Calculated properties

compound	symmetry	case	theory	remark	result
bare WC(0001), ending in W	-	ordered monolayer of the carboxylic acid C5H10O2 (R-COOH → RCOO* + ½ H2, R = butyl), 4.55 molecules per nm², 1 per cell	BEEF-vdW on rev-vdW-DF2 geometries	this kind of calculation missed its lab check; such changes were mostly too negative; a carboxylate has bent over, and binds through its carbon too	change in work function on coating -0.60 eV
C2H5 adsorbed on the MeCp-precovered Ru(0001) surface (1.9 MeCp/nm²)	-	1.59 nm² cell	rev-vdW-DF2	-	net Bader charge on the adsorbate -0.33 e; work function change on adsorption -0.15 eV; highest harmonic wavenumber of the adsorbate 3017 cm-1
AlN (aluminium nitride)	-	B atom occupying an Al lattice site neighboring a N interstitial, charge -1, Cs symmetry, local vibrational mode: the 3rd highest of 3, in a phonon gap	r2SCAN	-	share of the mode's kinetic energy (on an N 1.70 Å from the defect's B) 0.19; share of the mode's kinetic energy (on an N 1.71 Å from the defect's B) 0.15; share of the mode's kinetic energy (on the defect's N) 0.10; share of the mode's kinetic energy (on an N 1.65 Å from the defect's B) 0.06; share of the mode's kinetic energy (on an Al 2.13 Å from the defect's N) 0.02; share of the mode's kinetic energy (on an Al 2.14 Å from the defect's N) 0.02
clean C54-TiSi2(001) slab	-	surface Ti atom (bonded to H and 8 Si, and to Si of the adsorbate; 0.1 Å below the adsorbate-free surface's top heavy atom) beside intact adsorbed SiH2(NHtBu)2, coverage 0.64 per nm²	RPBE ΔSCF on r2SCAN+rVV10 geometries	its lab check passed, but had no case like this; the thin slab distorts; the surface is metastable, as it has a lower form; at best metastable, as a reacted form is lower	core-level Ti 2p3/2 binding-energy shift (relative to the substrate's own line) 0.38 eV
HfO2 (amorphous, 6.7 surface OH per nm²)	-	Zr atom (in C9H17N2Zr; bonded to 2 N and 5 C, and to 2 O of the surface) of the adsorbed product of the step O-H* + ZrCp(NMe2)3 → O-Zr(C5H5)(NMe2)2* + HNMe2, coverage 0.84 per nm²	HSE06 ΔSCF on r2SCAN+rVV10 geometries	its lab check passed, but had no case like this; one small patch, and a learned potential made the glass; its calibration, in a metal, may not carry over; the product may have lower forms; less sure for a transition metal in a compound	core-level Zr 3d5/2 binding energy (from the vacuum level of the adsorbate-free surface, calibrated to one measured line) 185.43 eV
monoclinic ZrO2	P21/c	Ru on Zr's site, charge 0, spin 1, about C1 symmetry, nucleus: O with 1 Ru at 2.06 Å and 3 Zr at 2.18 to 2.31 Å, 2.06 Å from the atom with the most spin	PBEsol on HSE06 geometries	-	isotropic ¹⁷O hyperfine coupling a -4.16 MHz; axial ¹⁷O hyperfine coupling b (A∥ = a + 2b) 3.55 MHz; quadrupole coupling eQVzz/h of ¹⁷O -2.55 MHz; net spin on the atom (in its Voronoi cell) 0.086 electrons
TiRuP	P-62m, #189	-	r2SCAN	not checked against measurements; the lattice has imaginary phonons at 295 K in one or more functionals	share of the projected density of states at the Fermi level (P p orbitals) 7 %; share of the projected density of states at the Fermi level (P d orbitals) 1 %
fluorinated (-111) facet of m-HfO2 carrying 18.3 F per square nanometre	-	reaction Hf* + 4 F* + iPrOH(g) → Hf vacancy + HfF3(OiPr)(g) + HF(g) at a top Hf atom (originally bonded to 6 F; already out on the surface, 6.3 Å from its lattice site), in a rebuilt form of the surface, 1.31 nm² cell	HSE06-D3(BJ)//r2SCAN+rVV10	r2SCAN+rVV10 missed its lab check on which materials etch; the surface has many rebuilt forms, and lower ones may exist; the surface is metastable, as it has a lower form	overall reaction energy per atom removed 2.74 eV
free-standing rutile (P42/mnm) SnO2(110) slab with 4 cation layers	-	2×1 cell, with 2 NH3 taken up on each face per 43 Å² cell	r2SCAN+rVV10	not checked against measurements	mean bond length in cation layer 1 (counted from the surface, mean of both faces) 2.074 Å; mean bond length in cation layer 2 (counted from the surface, mean of both faces) 2.061 Å
In substituting for Zr in amorphous ZrB2	-	mean over sites	PBEsol on r2SCAN geometries	not checked against measurements; a learned potential made the glass; sites were chosen for an easy hop of the host's atom	binding energy to a neighbouring Zr vacancy (positive if they attract) 0.31 eV
non-crystalline In-Ga oxide of metal composition In:Ga = 1:5	-	Ga atom (bonded to 5 O; to 4 O without the defect; 2.63 Å from the defect) at interstitial H (charge +1; as a hydroxyl; nearest metals Ga at 2.5 Å, Ga at 2.6 Å, In at 2.8 Å, Ga at 2.8 Å and Ga at 2.8 Å)	r2SCAN	not checked against measurements; a learned potential made the glass; includes a lasting rearrangement of the glass; without the cell's charged background, about 0.2 eV higher per unit of positive charge; with the core hole its sign may differ	initial-state Ga 1s binding-energy shift (relative to its element's mean in the defect-free film) 0.15 eV; initial-state Ga 1s binding-energy shift (relative to the same atom without the defect) -0.10 eV
wurtzite AlN doped with 4.17% Sb on the cation sites	-	stress-free, one quasi-random Al46Sb2N48 cell, uniform polarization reversal through the layered hexagonal structure	r2SCAN+rVV10	not checked against measurements	energy of the reversed state relative to the start, with the dopants left in place -0.3 meV per formula unit; spontaneous polarization (half the charge switched along c) 126.7 μC/cm²
hydroxylated α-cristobalite SiO2(101) (single silanols, 4.9 OH/nm²)	-	band of the Si-O stretch of OH bonded to Si (mixed with the bend of OH bonded to Si; motion of the slab's own bonds; 8 modes per cell) at the reacting site before the step O-H* + HfBr4 → O-HfBr3* + HBr, 1.6 nm² cell	rev-vdW-DF2	-	mean length of the stretching bonds 1.644 Å
α-Al2O3(0001) (hydroxylated, bridging OH: 15.3 nm⁻²)	-	band of the Al-O stretch of OH bonded to two Al and Hf (mixed with the C-C stretch of CH3 bonded to C; one mode per cell) at the reacting site after the step O-H* + Hf(MeCp)2Me(OMe) → O-Hf(MeCp)2(OMe)* + CH4, 1.4 nm² cell	rev-vdW-DF2	the product may have lower forms	mean length of the stretching bonds 1.865 Å
P42/nmc tetragonal ZrO2:(La,H), La on 3.12% of cation sites, H on 1.56% of anion sites	-	stress-free, one quasi-random Zr31LaO63H cell	r2SCAN	the same calculation in r2SCAN+rVV10 missed its lab check; functionals disagree widely	mean static permittivity (at fixed strain) 85.9; lowest principal static permittivity (at fixed strain) 18.6; middle principal static permittivity (at fixed strain) 85.0; highest principal static permittivity (at fixed strain) 154.2
non-crystalline Ga-Zn oxide of metal composition Ga:Zn = 5:1	-	O atom (bonded to 3 Ga and 1 Zn; to 2 Ga and 1 Zn without the defect; 3.84 Å from the defect) at interstitial H (charge +1; as a hydroxyl; nearest metals Ga at 2.3 Å, Ga at 2.4 Å, Ga at 2.7 Å, Ga at 2.9 Å and Ga at 3.0 Å)	LAK on r2SCAN geometries	such values missed their lab check; a learned potential made the glass	quadrupole coupling C_Q of ¹⁷O 3.62 MHz